At the HSE06 on r²SCAN geometries level, an O atom (bonded to 1 In, 1 Ga and 1 Zn; 3.16 Å from the defect) at an O vacancy holding one H (charge -1; as H on metal; the missing O was bonded to 2 In and 1 Zn; nearest metals In at 2.1 Å, In at 2.1 Å, Zn at 2.2 Å, Zn at 2.7 Å and Zn at 3.6 Å) in amorphous InGaZnO4 of low density (4.75 g/cm³) (remark: such values missed their lab check; a learned potential made the glass; metals trap two of the electrons, and in HSE06 such forms are almost never as stable as charge +1) shows a ¹⁷O quadrupole coupling C_Q (eQV_zz/h) of 5.52 MHz.